At the HISS level, a neutral Al-on-Zr antisite in trigonal Al3RhIr2Zr3 [#157] (27 atoms per supercell) shows a density of states within about 0.4 eV of the Fermi level of 0.409 states/eV per atom.
According to GGA-PBEsol, Cl replacing O in orthorhombic VOF2 [#34] (1 of 8 replaced) has a net spin moment of the cell of 9 μB and a largest spin moment on one atom of 1.263 μB.